m-ZrO<sub>2</sub>, strontium–chlorine complex (Sr<sub>Zr</sub>–Cl<sub>O</sub>), charge -1, on the O site with 3 Zr at 2.05 to 2.16 Å, atom: Zr with 6 O at 2.04 to 2.22 Å and 1 Cl at 2.48 Å, 2.5 Å from the defect by r²SCAN → net Bader charge on Zr in the ground state 2.58 e, Zr Bader charge variation ΔQ with respect to the perfect lattice -0.08 e